LAK + Boltzmann transport with a constant relaxation time gives Ba$_{2}$BiSb$_{2}$ [Immm, orthorhombic] (crystal structure from r²SCAN, cell edges a, b, c in order of increasing length) (remark: the same calculation in r2SCAN missed its lab check on Hall coefficients for a constant mean free path; without dispersion, so weakly bound layers or chains may lie too far apart; a component's sign depends on the scattering that is assumed; so anisotropic that a polycrystal's value can lie far from the mean) a 295 K ordinary Hall coeff. (low field, B along a, − for electrons, + for holes) of -3.40 ×10⁻¹⁰ m³/C, an ordinary Hall coefficient for B ∥ b and ω$_{cτ}$ ≪ 1 at 295 K (R$_{H}$ < 0 for electrons) of 13.2 ×10⁻¹⁰ m³/C, a weak-field ordinary Hall constant at 295 K for a c-axis field (positive if hole-like) of 7.18 ×10⁻¹⁰ m³/C and an ordinary ⟨R$_{H}$⟩ (295 K, B → 0, orientation average) of 5.66 ×10⁻¹⁰ m³/C.
HSE06 + Boltzmann transport with a constant relaxation time gives Zr2Al [I4/mcm] (r2SCAN structure) (remark: the same calculation in r2SCAN missed its lab check on Hall coefficients for a constant mean free path) a 295 K ordinary Hall coeff. (low field, B along a, − for electrons, + for holes) of 0.849 ×10⁻¹⁰ m³/C, a weak-field ordinary Hall constant at 295 K for a c-axis field (positive if hole-like) of 4.00 ×10⁻¹⁰ m³/C and an ordinary ⟨R$_{H}$⟩ (295 K, B → 0, orientation average) of 1.90 ×10⁻¹⁰ m³/C.
HSE06 + Boltzmann transport with a constant mean free path predicts that LuOs$_{2}$Si$_{2}$ [I4/mmm, tetragonal] (after r2SCAN structural relaxation) (remark: the same calculation in r2SCAN missed its lab check) has a 295 K ordinary Hall coeff. (low field, B along a, − for electrons, + for holes) of 1.83 ×10⁻¹⁰ m³/C, a weak-field ordinary Hall constant at 295 K for a c-axis field (positive if hole-like) of 2.64 ×10⁻¹⁰ m³/C and an ordinary ⟨R$_{H}$⟩ (295 K, B → 0, orientation average) of 2.10 ×10⁻¹⁰ m³/C.
LAK + Boltzmann transport with a constant relaxation time gives YPtSn [Pnma, orthorhombic] (r2SCAN-optimized geometry with lattice parameters b < a < c) (remark: the same calculation in r2SCAN missed its lab check on Hall coefficients for a constant mean free path; a component's sign depends on the scattering that is assumed; so anisotropic that a polycrystal's value can lie far from the mean) a 295 K ordinary Hall coeff. (low field, B along a, − for electrons, + for holes) of 8.59 ×10⁻¹⁰ m³/C, an ordinary Hall coefficient for B ∥ b and ω$_{cτ}$ ≪ 1 at 295 K (R$_{H}$ < 0 for electrons) of 0.646 ×10⁻¹⁰ m³/C, a weak-field ordinary Hall constant at 295 K for a c-axis field (positive if hole-like) of 5.05 ×10⁻¹⁰ m³/C and an ordinary ⟨R$_{H}$⟩ (295 K, B → 0, orientation average) of 4.76 ×10⁻¹⁰ m³/C.
PBEsol + Boltzmann transport with a constant mean free path predicts that CsCl-type ScAg (after r2SCAN structural relaxation) (remark: the same calculation in r2SCAN missed its lab check) has an ordinary Hall coefficient for ω$_{cτ}$ ≪ 1 at 295 K (R$_{H}$ < 0 for electrons) of 0.374 ×10⁻¹⁰ m³/C.
LAK + Boltzmann transport with a constant relaxation time gives Ni3N [P6322] (r2SCAN structure) (remark: the same calculation in r2SCAN missed its lab check on Hall coefficients for a constant mean free path; so anisotropic that a polycrystal's value can lie far from the mean) a 295 K ordinary Hall coeff. (low field, B along a, − for electrons, + for holes) of 0.877 ×10⁻¹⁰ m³/C, a weak-field ordinary Hall constant at 295 K for a c-axis field (positive if hole-like) of 5.81 ×10⁻¹⁰ m³/C and an ordinary ⟨R$_{H}$⟩ (295 K, B → 0, orientation average) of 2.52 ×10⁻¹⁰ m³/C.
HSE06 + Boltzmann transport with a constant relaxation time gives ScRh3Si7 [R-3c] (r2SCAN structure) (remark: the same calculation in r2SCAN missed its lab check on Hall coefficients for a constant mean free path; the mean Hall coefficient's sign depends on the scattering that is assumed; so anisotropic that a polycrystal's value can lie far from the mean) a 295 K ordinary Hall coeff. (low field, B along a, − for electrons, + for holes) of 6.86 ×10⁻¹⁰ m³/C, a weak-field ordinary Hall constant at 295 K for a c-axis field (positive if hole-like) of -5.59 ×10⁻¹⁰ m³/C and an ordinary ⟨R$_{H}$⟩ (295 K, B → 0, orientation average) of 2.71 ×10⁻¹⁰ m³/C.
LAK + Boltzmann transport with a constant relaxation time predicts that Lu$_{3}$Pd$_{2}$Ga$_{9}$ [Immm, orthorhombic] (crystal structure from r²SCAN, cell edges a, b, c in order of increasing length) (remark: the same calculation in r2SCAN missed its lab check on Hall coefficients for a constant mean free path; a component's sign depends on the scattering that is assumed) has a 295 K ordinary Hall coeff. (low field, B along a, − for electrons, + for holes) of 8.18 ×10⁻¹⁰ m³/C, an ordinary Hall coefficient for B ∥ b and ω$_{cτ}$ ≪ 1 at 295 K (R$_{H}$ < 0 for electrons) of 6.11 ×10⁻¹⁰ m³/C, a weak-field ordinary Hall constant at 295 K for a c-axis field (positive if hole-like) of 4.64 ×10⁻¹⁰ m³/C and an ordinary ⟨R$_{H}$⟩ (295 K, B → 0, orientation average) of 6.31 ×10⁻¹⁰ m³/C.
PBEsol + Boltzmann transport with a constant mean free path predicts that CaPtAs [I4$_{1}$md, tetragonal] (after r2SCAN structural relaxation) (remark: the same calculation in r2SCAN missed its lab check; a component's sign depends on the scattering that is assumed; so anisotropic that a polycrystal's value can lie far from the mean) has a 295 K ordinary Hall coeff. (low field, B along a, − for electrons, + for holes) of 4.55 ×10⁻¹⁰ m³/C, a weak-field ordinary Hall constant at 295 K for a c-axis field (positive if hole-like) of 0.976 ×10⁻¹⁰ m³/C and an ordinary ⟨R$_{H}$⟩ (295 K, B → 0, orientation average) of 3.36 ×10⁻¹⁰ m³/C.
r2SCAN + Boltzmann transport with a constant relaxation time predicts that La6Ge3I5 [C2/m] (r2SCAN structure, axes b < c < a) (remark: this method missed its lab check on Hall coefficients for a constant mean free path; without dispersion, so weakly bound layers or chains may lie too far apart; so anisotropic that a polycrystal's value can lie far from the mean) has an ordinary ⟨R$_{H}$⟩ (295 K, B → 0, orientation average) of -24.0 ×10⁻¹⁰ m³/C.
LAK + Boltzmann transport with a constant relaxation time predicts that LiPt$_{3}$B [P-62m, hexagonal] (after r2SCAN structural relaxation) (remark: the same calculation in r2SCAN missed its lab check on Hall coefficients for a constant mean free path; so anisotropic that a polycrystal's value can lie far from the mean) has a 295 K ordinary Hall coeff. (low field, B along a, − for electrons, + for holes) of 1.34 ×10⁻¹⁰ m³/C, a weak-field ordinary Hall constant at 295 K for a c-axis field (positive if hole-like) of -3.33 ×10⁻¹⁰ m³/C and an ordinary ⟨R$_{H}$⟩ (295 K, B → 0, orientation average) of -0.214 ×10⁻¹⁰ m³/C.
PBEsol + Boltzmann transport with a constant mean free path predicts that Mg$_{3}$Ni$_{2}$Ga [Fd-3m, cubic] (after r2SCAN structural relaxation) (remark: the same calculation in r2SCAN missed its lab check) has an ordinary Hall coefficient for ω$_{cτ}$ ≪ 1 at 295 K (R$_{H}$ < 0 for electrons) of -1.08 ×10⁻¹⁰ m³/C.